Relaxed structures from a DFT study of CH3CH2OH adsorbed on Ru(0001) precovered with 4.9 C2H5 per nm²

They can include metastable forms and reference structures, such as a clean host or a free molecule. Learned potentials proposed many of the starting structures, and made any amorphous part.

A slab (C12H31ORu64), relaxed in rev-vdW-DF2 with the first 32 atoms held:
108
Lattice="10.8425 0 0 -5.4212 9.3898 0 0 0 25" pbc="T T F"
Ru 0 1.565 6
Ru 2.711 1.565 6
Ru 5.421 1.565 6
Ru 8.132 1.565 6
Ru -1.355 3.912 6
Ru 1.355 3.912 6
Ru 4.066 3.912 6
Ru 6.777 3.912 6
Ru -2.711 6.26 6
Ru 0 6.26 6
Ru 2.711 6.26 6
Ru 5.421 6.26 6
Ru -4.066 8.607 6
Ru -1.355 8.607 6
Ru 1.355 8.607 6
Ru 4.066 8.607 6
Ru 1.355 0.783 8.138
Ru 4.066 0.783 8.138
Ru 6.777 0.783 8.138
Ru 9.487 0.783 8.138
Ru 0 3.13 8.138
Ru 2.711 3.13 8.138
Ru 5.421 3.13 8.138
Ru 8.132 3.13 8.138
Ru -1.355 5.477 8.138
Ru 1.355 5.477 8.138
Ru 4.066 5.477 8.138
Ru 6.777 5.477 8.138
Ru -2.711 7.825 8.138
Ru 0 7.825 8.138
Ru 2.711 7.825 8.138
Ru 5.421 7.825 8.138
Ru 2.735 1.542 10.242
Ru 8.154 1.553 10.25
Ru -0.01 1.551 10.254
Ru 5.426 1.555 10.288
Ru -1.349 3.901 10.269
Ru 1.353 3.907 10.257
Ru 4.077 3.929 10.273
Ru 6.777 3.921 10.282
Ru 5.415 6.25 10.27
Ru -2.707 6.276 10.279
Ru 0.002 6.262 10.27
Ru 2.721 6.263 10.275
Ru -4.049 8.603 10.271
Ru -1.346 8.613 10.255
Ru 1.362 8.603 10.287
Ru 4.052 8.605 10.273
Ru 1.36 0.791 12.318
Ru 2.731 3.099 12.286
Ru 5.414 3.141 12.325
Ru 8.139 3.12 12.327
Ru -1.357 5.471 12.299
Ru 1.35 5.454 12.316
Ru 6.797 5.516 12.334
Ru 0 7.822 12.34
Ru 2.709 7.826 12.324
Ru 5.389 7.853 12.312
Ru 4.006 0.787 12.384
Ru 6.792 0.777 12.358
Ru 9.431 0.811 12.382
Ru 0.016 3.203 12.351
Ru 4.073 5.452 12.405
Ru -2.772 7.796 12.367
C 2.825 1.439 14.08
C 8.301 1.539 14.082
H 1.696 1.132 14.159
H 2.745 2.582 14.196
H 8.073 2.676 14.2
C 0.378 4.215 14.245
H 1.159 5.063 14.23
H 7.24 1.1 14.259
H 7.081 5.924 14.289
C -3.521 7.043 14.255
H 5.258 7.919 14.423
H 5.204 3.185 14.506
H -1.385 5.536 14.468
H -0.133 8.905 14.526
C 4.058 5.094 14.552
O -0.003 7.935 14.677
H 0.918 3.456 14.841
H 3.047 4.743 14.806
H -2.583 7.074 14.839
H 2.08 8.086 14.839
C -0.805 4.769 15.033
H 4.163 6.083 15.023
C 6.211 7.773 15.005
C 5.076 4.114 15.131
H 6.081 4.545 15.238
H -0.751 1.643 15.323
H -1.516 3.981 15.313
H -4.317 8.78 15.309
C 3.367 0.988 15.449
C 9.087 1.197 15.363
C 1.21 7.75 15.444
H 9.213 0.11 15.464
H -2.071 9.282 15.532
H 4.404 1.327 15.587
H 1.315 6.666 15.583
H 5.892 7.22 15.909
H -0.489 5.291 15.957
H 4.768 3.73 16.124
H 2.77 1.402 16.284
H 8.577 1.571 16.271
H 6.456 0.174 16.628
C 1.127 8.476 16.772
H 0.26 8.129 17.354
H 2.04 8.291 17.359

A slab (C12H31ORu64), relaxed in rev-vdW-DF2 with the first 32 atoms held:
108
Lattice="10.8425 0 0 -5.4212 9.3898 0 0 0 25" pbc="T T F"
Ru 0 1.565 6
Ru 2.711 1.565 6
Ru 5.421 1.565 6
Ru 8.132 1.565 6
Ru -1.355 3.912 6
Ru 1.355 3.912 6
Ru 4.066 3.912 6
Ru 6.777 3.912 6
Ru -2.711 6.26 6
Ru 0 6.26 6
Ru 2.711 6.26 6
Ru 5.421 6.26 6
Ru -4.066 8.607 6
Ru -1.355 8.607 6
Ru 1.355 8.607 6
Ru 4.066 8.607 6
Ru 1.355 0.783 8.138
Ru 4.066 0.783 8.138
Ru 6.777 0.783 8.138
Ru 9.487 0.783 8.138
Ru 0 3.13 8.138
Ru 2.711 3.13 8.138
Ru 5.421 3.13 8.138
Ru 8.132 3.13 8.138
Ru -1.355 5.477 8.138
Ru 1.355 5.477 8.138
Ru 4.066 5.477 8.138
Ru 6.777 5.477 8.138
Ru -2.711 7.825 8.138
Ru 0 7.825 8.138
Ru 2.711 7.825 8.138
Ru 5.421 7.825 8.138
Ru 2.738 1.544 10.246
Ru 8.158 1.551 10.25
Ru -2.697 6.25 10.235
Ru 4.066 8.6 10.243
Ru 0.001 1.542 10.274
Ru 5.427 1.55 10.281
Ru -1.359 3.922 10.271
Ru 1.375 3.911 10.252
Ru 4.082 3.923 10.28
Ru 6.788 3.913 10.281
Ru -0.009 6.256 10.281
Ru 2.732 6.259 10.277
Ru 5.416 6.264 10.267
Ru -4.074 8.606 10.271
Ru -1.334 8.605 10.274
Ru 1.364 8.6 10.288
Ru 1.367 0.774 12.329
Ru -0.007 3.146 12.302
Ru 2.742 3.095 12.305
Ru 5.427 3.132 12.315
Ru 8.14 3.097 12.34
Ru 1.354 5.505 12.303
Ru 6.782 5.481 12.318
Ru -2.71 7.805 12.304
Ru 2.751 7.813 12.316
Ru 4.016 0.801 12.389
Ru 6.8 0.772 12.353
Ru 9.448 0.789 12.382
Ru -1.29 5.422 12.361
Ru 4.063 5.443 12.417
Ru 0.03 7.821 12.352
Ru 5.486 7.789 12.385
C 2.807 1.428 14.089
C 8.315 1.534 14.087
C -0.229 4.716 14.11
C -4.113 7.192 14.07
H -2.99 7.538 14.146
H 1.691 1.063 14.168
H 2.663 2.565 14.214
H 8.075 2.673 14.201
H 0.026 3.588 14.209
H 6.863 6.059 14.228
H 7.261 1.089 14.268
H 0.789 5.19 14.29
H -0.063 8.983 14.507
C 3.849 5.105 14.552
H 5.113 3.305 14.694
H 2.85 4.673 14.739
O 0.03 8.012 14.683
H 2.111 8.102 14.894
H 3.814 6.119 14.985
H -0.747 1.693 15.338
C 4.9 4.247 15.253
H -2.039 4.505 15.321
C 9.101 1.224 15.375
H 5.866 4.761 15.36
C -1.069 5.023 15.365
H -1.266 6.102 15.438
C 6.166 7.714 15.403
H -4.686 8.812 15.408
H 9.254 0.142 15.486
C 3.351 0.991 15.463
C 1.218 7.798 15.481
H -2.053 9.285 15.543
H 4.375 1.365 15.612
H 1.283 6.712 15.633
H 5.134 7.37 15.557
H 2.731 1.384 16.291
H 8.578 1.599 16.275
H 4.574 3.937 16.266
H -0.552 4.701 16.288
H -4.071 7.368 16.262
H 6.478 0.234 16.648
C 1.123 8.535 16.802
H 0.238 8.21 17.367
H 2.019 8.336 17.409

A slab (C12H31ORu64), relaxed in rev-vdW-DF2 with the first 32 atoms held:
108
Lattice="10.8425 0 0 -5.4212 9.3898 0 0 0 25" pbc="T T F"
Ru 0 1.565 6
Ru 2.711 1.565 6
Ru 5.421 1.565 6
Ru 8.132 1.565 6
Ru -1.355 3.912 6
Ru 1.355 3.912 6
Ru 4.066 3.912 6
Ru 6.777 3.912 6
Ru -2.711 6.26 6
Ru 0 6.26 6
Ru 2.711 6.26 6
Ru 5.421 6.26 6
Ru -4.066 8.607 6
Ru -1.355 8.607 6
Ru 1.355 8.607 6
Ru 4.066 8.607 6
Ru 1.355 0.783 8.138
Ru 4.066 0.783 8.138
Ru 6.777 0.783 8.138
Ru 9.487 0.783 8.138
Ru 0 3.13 8.138
Ru 2.711 3.13 8.138
Ru 5.421 3.13 8.138
Ru 8.132 3.13 8.138
Ru -1.355 5.477 8.138
Ru 1.355 5.477 8.138
Ru 4.066 5.477 8.138
Ru 6.777 5.477 8.138
Ru -2.711 7.825 8.138
Ru 0 7.825 8.138
Ru 2.711 7.825 8.138
Ru 5.421 7.825 8.138
Ru 8.144 1.57 10.24
Ru 0.004 1.577 10.287
Ru 2.715 1.552 10.273
Ru 5.41 1.559 10.269
Ru -1.352 3.902 10.28
Ru 1.347 3.919 10.274
Ru 4.081 3.916 10.257
Ru 6.785 3.891 10.269
Ru -2.696 6.261 10.259
Ru 0.008 6.263 10.307
Ru 2.727 6.255 10.251
Ru 5.418 6.282 10.255
Ru -4.077 8.612 10.267
Ru -1.345 8.607 10.277
Ru 1.358 8.587 10.267
Ru 4.071 8.593 10.254
Ru 1.354 0.796 12.318
Ru 6.783 0.781 12.305
Ru 9.495 0.779 12.329
Ru 2.732 3.15 12.314
Ru 5.42 3.115 12.304
Ru 4.022 5.445 12.349
Ru 6.757 5.432 12.29
Ru -1.35 5.479 12.329
Ru 1.376 5.537 12.347
Ru -2.739 7.846 12.341
Ru 0.002 7.819 12.339
Ru 4.078 0.788 12.389
Ru 0.002 3.154 12.366
Ru 8.112 3.209 12.358
Ru 5.485 7.842 12.392
Ru 2.719 7.911 12.374
C 7.939 4.434 14.143
C 2.986 4.736 14.096
C 2.704 9.26 14.068
H 7.225 0.583 14.209
H 9.005 0.624 14.193
H 2.669 3.621 14.176
H 7.102 5.225 14.197
H 1.997 5.271 14.303
H -3.149 7.617 14.254
C -4.275 7.881 14.283
H -1.979 5.04 14.382
C 4.305 0.975 14.543
H -0.042 1.95 14.612
H 1.464 0.624 14.689
H 5.09 1.738 14.708
O -0.163 2.91 14.78
H 6.176 6.995 14.814
H 0.001 8.479 14.768
H 3.38 1.414 14.95
H 6.671 3.027 15.231
C -4.387 9.113 15.181
H 4.731 4.253 15.3
C 3.866 4.93 15.344
C -0.756 9.09 15.303
C 7.636 3.54 15.359
H 4.249 5.956 15.407
H 1.952 7.695 15.407
H 3.711 7.914 15.444
H -1.627 8.434 15.44
C 2.754 8.446 15.374
H 5.406 9.325 15.435
H 8.413 2.775 15.483
H 0.297 5.38 15.543
H 1.623 3.184 15.846
C 0.534 3.275 15.996
H -3.829 8.992 16.13
H 7.583 4.133 16.292
H 3.313 4.716 16.279
H 2.651 9.096 16.263
H -0.338 9.306 16.307
C 0.145 4.686 16.385
H -0.912 4.736 16.682
H 0.244 2.558 16.785
H 0.76 5.025 17.231

A slab (C12H31ORu64), relaxed in rev-vdW-DF2 with the first 32 atoms held:
108
Lattice="10.8425 0 0 -5.4212 9.3898 0 0 0 25" pbc="T T F"
Ru 0 1.565 6
Ru 2.711 1.565 6
Ru 5.421 1.565 6
Ru 8.132 1.565 6
Ru -1.355 3.912 6
Ru 1.355 3.912 6
Ru 4.066 3.912 6
Ru 6.777 3.912 6
Ru -2.711 6.26 6
Ru 0 6.26 6
Ru 2.711 6.26 6
Ru 5.421 6.26 6
Ru -4.066 8.607 6
Ru -1.355 8.607 6
Ru 1.355 8.607 6
Ru 4.066 8.607 6
Ru 1.355 0.783 8.138
Ru 4.066 0.783 8.138
Ru 6.777 0.783 8.138
Ru 9.487 0.783 8.138
Ru 0 3.13 8.138
Ru 2.711 3.13 8.138
Ru 5.421 3.13 8.138
Ru 8.132 3.13 8.138
Ru -1.355 5.477 8.138
Ru 1.355 5.477 8.138
Ru 4.066 5.477 8.138
Ru 6.777 5.477 8.138
Ru -2.711 7.825 8.138
Ru 0 7.825 8.138
Ru 2.711 7.825 8.138
Ru 5.421 7.825 8.138
Ru 2.726 1.553 10.24
Ru -1.345 3.914 10.247
Ru -0.003 1.572 10.251
Ru 5.415 1.559 10.285
Ru 8.159 1.561 10.278
Ru 1.347 3.924 10.275
Ru 4.087 3.911 10.282
Ru 6.77 3.891 10.27
Ru 0.021 6.248 10.256
Ru 2.717 6.232 10.279
Ru 5.406 6.242 10.28
Ru -2.692 6.258 10.271
Ru -4.072 8.599 10.283
Ru -1.358 8.611 10.265
Ru 1.348 8.602 10.258
Ru 4.082 8.612 10.26
Ru 1.33 0.773 12.324
Ru 6.801 0.803 12.298
Ru 2.698 3.124 12.309
Ru 8.177 3.136 12.329
Ru 1.329 5.475 12.334
Ru 6.808 5.481 12.312
Ru -2.738 7.814 12.311
Ru -0.054 7.809 12.348
Ru 2.707 7.821 12.295
Ru 5.444 7.807 12.327
Ru 4.088 0.693 12.367
Ru 9.433 0.715 12.38
Ru 0.08 3.102 12.385
Ru 5.424 3.102 12.364
Ru -1.385 5.433 12.366
Ru 4.067 5.512 12.403
C 8.287 0.034 14.092
C 1.285 2.429 14.058
H 2.42 2.706 14.141
C -2.541 4.776 14.073
H 7.26 0.523 14.228
H 1.333 1.274 14.192
H 8.188 3.628 14.217
H 7.213 5.134 14.203
H 2.586 8.307 14.183
H -0.219 8.177 14.281
C -0.827 9.164 14.277
C 4.379 6.132 14.479
H 4.681 7.212 14.478
H 4.554 3.914 14.64
H 5.305 0.476 14.743
O 5.054 3.068 14.65
H -2.786 8.286 14.82
H 5.286 5.647 14.888
H 2.28 6.388 15.09
C -1.996 8.938 15.241
H -0.766 5.137 15.315
C 9.014 0.343 15.412
C 0.759 2.926 15.413
C -1.852 5.271 15.359
H 4.624 9.351 15.403
H 2.939 0.508 15.475
H -0.319 2.758 15.515
H 0.942 4.005 15.504
C 3.219 5.953 15.469
H -2.048 6.342 15.488
H 9.062 1.429 15.567
H 6.683 2.261 15.573
H 3.003 4.887 15.653
C 5.918 3.015 15.808
H 6.426 3.985 15.939
H -1.66 8.49 16.197
H 1.266 2.42 16.257
H -2.229 4.745 16.258
H 3.067 9.287 16.278
H 3.441 6.415 16.451
H 4.635 1.67 16.921
C 5.13 2.642 17.05
H 4.362 3.4 17.272
H 5.805 2.579 17.917

A slab (C12H31ORu64), relaxed in rev-vdW-DF2 with the first 32 atoms held:
108
Lattice="10.8425 0 0 -5.4212 9.3898 0 0 0 25" pbc="T T F"
Ru 0 1.565 6
Ru 2.711 1.565 6
Ru 5.421 1.565 6
Ru 8.132 1.565 6
Ru -1.355 3.912 6
Ru 1.355 3.912 6
Ru 4.066 3.912 6
Ru 6.777 3.912 6
Ru -2.711 6.26 6
Ru 0 6.26 6
Ru 2.711 6.26 6
Ru 5.421 6.26 6
Ru -4.066 8.607 6
Ru -1.355 8.607 6
Ru 1.355 8.607 6
Ru 4.066 8.607 6
Ru 1.355 0.783 8.138
Ru 4.066 0.783 8.138
Ru 6.777 0.783 8.138
Ru 9.487 0.783 8.138
Ru 0 3.13 8.138
Ru 2.711 3.13 8.138
Ru 5.421 3.13 8.138
Ru 8.132 3.13 8.138
Ru -1.355 5.477 8.138
Ru 1.355 5.477 8.138
Ru 4.066 5.477 8.138
Ru 6.777 5.477 8.138
Ru -2.711 7.825 8.138
Ru 0 7.825 8.138
Ru 2.711 7.825 8.138
Ru 5.421 7.825 8.138
Ru -2.709 6.27 10.24
Ru 5.44 6.257 10.25
Ru 5.428 1.548 10.281
Ru 0.011 1.577 10.251
Ru 2.719 1.577 10.276
Ru 8.115 1.561 10.275
Ru -1.352 3.908 10.282
Ru 1.375 3.902 10.271
Ru 4.053 3.912 10.26
Ru 6.794 3.914 10.262
Ru 0.011 6.257 10.28
Ru 2.723 6.264 10.288
Ru -4.068 8.585 10.25
Ru -1.363 8.6 10.264
Ru 1.365 8.608 10.275
Ru 4.07 8.584 10.268
Ru 1.358 0.77 12.303
Ru 4.06 0.792 12.325
Ru 9.494 0.779 12.308
Ru 8.168 3.139 12.328
Ru -0.026 3.16 12.308
Ru 5.432 3.15 12.311
Ru -1.38 5.431 12.303
Ru 1.337 5.47 12.34
Ru 4.098 5.524 12.337
Ru -0.034 7.833 12.343
Ru 2.709 7.819 12.335
Ru 6.796 0.784 12.389
Ru 2.674 3.167 12.395
Ru 6.741 5.432 12.371
Ru -2.652 7.811 12.372
Ru 5.431 7.908 12.375
C 5.626 4.711 14.073
C 5.435 9.243 14.078
H 0.891 0.599 14.199
H 9.954 0.561 14.214
H 5.307 3.589 14.157
H 4.617 5.243 14.238
H -0.414 7.653 14.231
C -1.551 7.891 14.239
H 1.134 5.316 14.417
H 3.957 0.729 14.454
C 7.008 0.938 14.541
C 2.313 3.417 14.517
H 7.757 1.73 14.726
H 2.716 8.432 14.686
H 1.523 2.692 14.779
H -1.088 3.84 14.774
H -1.901 7.019 14.822
H 6.058 1.327 14.939
H 3.237 3.062 15.008
C 1.926 4.796 15.039
C -1.71 9.187 15.034
H 2.776 5.488 15.117
C 1.986 9.043 15.265
H 7.301 4.267 15.4
C 6.41 4.908 15.381
H 4.685 7.672 15.411
H -4.398 7.896 15.447
H 1.123 8.385 15.446
C 5.485 8.424 15.379
H -2.742 9.323 15.383
H 6.758 5.942 15.486
O -1.253 3.956 15.741
H 9.695 1.873 15.813
H -1.04 9.225 15.912
H 1.426 4.748 16.025
H 2.463 9.245 16.244
H 5.783 4.666 16.26
H 5.384 9.071 16.269
C -0.916 2.755 16.438
H 0.171 2.726 16.658
H 8.051 2.653 17.512
C 9.128 2.703 17.726
H 9.409 1.82 18.319
H -1.523 3.601 18.331

A slab (C10H25Ru64), relaxed in rev-vdW-DF2 with the first 32 atoms held:
99
Lattice="10.8425 0 0 -5.4212 9.3898 0 0 0 25" pbc="T T F"
Ru 0 1.565 6
Ru 2.711 1.565 6
Ru 5.421 1.565 6
Ru 8.132 1.565 6
Ru -1.355 3.912 6
Ru 1.355 3.912 6
Ru 4.066 3.912 6
Ru 6.777 3.912 6
Ru -2.711 6.26 6
Ru 0 6.26 6
Ru 2.711 6.26 6
Ru 5.421 6.26 6
Ru -4.066 8.607 6
Ru -1.355 8.607 6
Ru 1.355 8.607 6
Ru 4.066 8.607 6
Ru 1.355 0.783 8.138
Ru 4.066 0.783 8.138
Ru 6.777 0.783 8.138
Ru 9.487 0.783 8.138
Ru 0 3.13 8.138
Ru 2.711 3.13 8.138
Ru 5.421 3.13 8.138
Ru 8.132 3.13 8.138
Ru -1.355 5.477 8.138
Ru 1.355 5.477 8.138
Ru 4.066 5.477 8.138
Ru 6.777 5.477 8.138
Ru -2.711 7.825 8.138
Ru 0 7.825 8.138
Ru 2.711 7.825 8.138
Ru 5.421 7.825 8.138
Ru 8.159 1.554 10.25
Ru -2.699 6.25 10.235
Ru 4.068 8.607 10.243
Ru 0.001 1.544 10.281
Ru 2.735 1.547 10.252
Ru 5.428 1.555 10.28
Ru -1.356 3.92 10.277
Ru 1.375 3.908 10.255
Ru 4.077 3.923 10.281
Ru 6.792 3.912 10.284
Ru -0.01 6.26 10.279
Ru 2.734 6.261 10.278
Ru 5.415 6.265 10.265
Ru -4.077 8.608 10.268
Ru -1.333 8.603 10.257
Ru 1.361 8.597 10.278
Ru 1.372 0.774 12.337
Ru -0.002 3.147 12.315
Ru 2.743 3.092 12.308
Ru 5.423 3.137 12.316
Ru 8.143 3.096 12.349
Ru 1.344 5.523 12.315
Ru 6.783 5.484 12.317
Ru -2.701 7.805 12.308
Ru 2.725 7.814 12.318
Ru 0.021 7.851 12.319
Ru 6.795 0.747 12.355
Ru 4.026 0.781 12.378
Ru 9.445 0.786 12.386
Ru -1.278 5.441 12.367
Ru 4.062 5.438 12.407
Ru 5.486 7.79 12.381
C 2.863 1.356 14.121
C 8.243 1.493 14.073
C -0.163 4.771 14.104
C -4.119 7.18 14.062
H -2.998 7.526 14.146
H 1.762 0.991 14.223
H 7.17 1.073 14.235
H 8.053 2.638 14.215
H 0.051 3.642 14.237
H 6.859 6.045 14.217
H 2.739 2.471 14.307
H 0.869 5.232 14.277
C 3.867 5.022 14.526
H 5.17 3.234 14.583
H 2.875 4.574 14.714
H 3.823 6.022 14.989
C 4.936 4.153 15.181
H -1.982 4.714 15.325
H 5.892 4.678 15.317
C 3.546 0.797 15.384
C 8.972 1.093 15.369
H -0.851 1.504 15.387
C -0.979 5.164 15.352
H -1.097 6.257 15.4
C 6.146 7.69 15.394
H -4.702 8.788 15.412
H -1.84 9.089 15.352
H 3.626 9.388 15.437
H 4.583 1.153 15.456
H 5.112 7.35 15.534
H 4.618 3.776 16.173
H 3.011 1.104 16.302
H 8.434 1.46 16.263
H -0.476 4.833 16.279
H -4.1 7.334 16.254
